{"formula": "glassy InGaZnO4", "case": "O atom (bonded to 3 In and 1 Ga; to 2 In and 1 Ga without the defect; 3.44 Å from the defect) at interstitial H (charge -1; as a hydroxyl; nearest metals Zn at 2.4 Å, Zn at 2.6 Å, In at 2.8 Å, In at 2.8 Å and In at 2.9 Å)", "xc": "r²SCAN", "remark": "such values missed their lab check; a learned potential made the glass; it may ionize in a larger cell; metals trap two of the electrons, and in HSE06 such forms are almost never as stable as charge +1", "oxygen-17 quadrupolar coupling C_Q [MHz]": 2.26, "asymmetry parameter η of the electric field gradient tensor": 0.83}
{"formula": "isolated AlN(11-20) slab of 10 cation planes built from the P6_3mc wurtzite phase", "case": "NH3 coverage of 1 per 27 Å² on each side", "xc": "r2SCAN on r2SCAN+rVV10 geometries", "remark": "not checked against measurements; sensitive to the arrangement of H", "abs(E_vac(top face) − E_vac(bottom face)) [eV]": 0.00}